First-principles data

| crystal | space group | theory | valence-band separation Ev1 − Ev2 [eV] |
|---|---|---|---|
| Nb3Ba2KO10 | P4/mmm, no. 123 | DFT-r2SCAN | 0.00 |